the transition state of the gas-phase ligand metathesis of MoI4 with SiH2Cl2 yielding MoHI3 and SiHCl2I (triplet pathway) was studied in ωB97X-V, where its net spin population on the first reactant's atoms equals 1.96.
An In atom (bonded to 6 O and 1 H; to 6 O without the defect; 2.08 Å from the defect) at an O vacancy with one H 4.2 Å away (charge -1; as H on metal; the missing O was bonded to 2 In, 1 Ga and 1 Zn; the metals nearest to the vacant site are In at 1.6 Å, In at 2.0 Å, Zn at 2.2 Å, Ga at 3.3 Å and Ga at 3.4 Å) in InGaZnO4 in the amorphous state was studied in HSE06 on r2SCAN geometries (remark: such values missed their lab check, which had only other elements; a learned potential made the glass; metals trap two of the electrons, and in HSE06 such forms are almost never as stable as charge +1), where its quadrupole coupling C_Q of ¹¹⁵In equals -152 MHz.
A Ga atom (bonded to 4 O at 1.80 to 1.90 Å) (the 2nd highest in coupling of 5 such) in amorphous indium gallium oxide with an atomic In:Ga ratio of 1:2 (defect-free, melt-quenched sample 6) was studied in LAK on r2SCAN geometries (remark: such values missed their lab check; a learned potential made the glass), where its quadrupole coupling C_Q of ⁷¹Ga equals 19.9 MHz.
An In atom (bonded to 5 O; 2.90 Å from the defect) at interstitial H (charge -1; as a hydroxyl; nearest metals In at 2.6 Å, Zn at 2.6 Å, In at 2.6 Å, In at 2.9 Å and Zn at 2.9 Å) in amorphous indium zinc oxide with an atomic In:Zn ratio of 1:1 was studied in HSE06 on r2SCAN geometries (remark: such values missed their lab check, which had only other elements; a learned potential made the glass; metals trap two of the electrons, and in HSE06 such forms are almost never as stable as charge +1; includes a lasting rearrangement of the glass), where its quadrupole coupling C_Q of ¹¹⁵In equals 389 MHz.
A surface Si atom (bonded to O and 2 C, and to O of the adsorbate; 1.3 Å below the adsorbate-free surface's top heavy atom) beside reacted O2 (turned into CH3O2 (with CH3 from the slab, on Si)) on amorphous SiO2 terminated with 2.1 OSiMe3 and 2.1 OH per nm² (at a coverage of 0.69/nm²) was studied in r2SCAN+rVV10 (remark: one small patch, and a learned potential made the glass; the surface is metastable, as it has a lower form; other products may be lower), where its bond length Si-O equals 1.64 Å, its shortest bond length Si-C equals 1.84 Å, its longest bond length Si-C equals 1.85 Å and its bond length Si-O (to the adsorbate) equals 1.68 Å.
Cl loss from adsorbed AlCl3 to give AlCl2* and Cl* on Al/Rh-terminated RhAl(110) with 15.8 atoms/nm² of predeposited Al (cell cross-section 1.01 nm^2) was studied in optB88-vdW//rev-vdW-DF2 (remark: the same calculation in rev-vdW-DF2 missed its lab check on clean surfaces' barriers; the surface itself rearranges; the clean surface's value is doubtful), where its energy of the transition state less that on the clean surface, both relative to the gas equals -0.02 eV.
an N vacancy in the near-interface region of SiO2 on polar-face Al0.25Ga0.75N (0.7 Å into the Al0.25Ga0.75N from interface 2, the N face, (000-1), of Al0.25Ga0.75N against SiO2, at a site bonded to 1 Al + 2 Ga + 1 Si) was studied in TASK (remark: one site in one model; the defect moves or rebonds away from this site; the same calculation in HSE06 missed its lab check), where its transition level above valence band of Al0.25Ga0.75N (+1/0) equals 3.17 eV and its transition level above valence band of Al0.25Ga0.75N (0/-1) equals 3.61 eV.
Within DFT-HSE06, N on Si's site with added H near the interface of SiO2 on Si0.75Ge0.25(001) strained to Si (located in Si0.75Ge0.25, interface 1 at a distance of 8.1 Å) (remark: one site in one model; the passivant doesn't stay bonded at the defect; not checked against measurements) is found to have a binding energy (positive if bound) relative to interstitial H 8.3 Å into the Si0.75Ge0.25 (Fermi level at the VBM of Si0.75Ge0.25) of 1.44 eV, a binding energy (positive if bound) relative to interstitial H 8.3 Å into the Si0.75Ge0.25 (Fermi level at mid-gap of Si0.75Ge0.25) of 2.04 eV and a binding energy (positive if bound) relative to interstitial H 8.3 Å into the Si0.75Ge0.25 (Fermi level at the CBM of Si0.75Ge0.25) of 1.19 eV.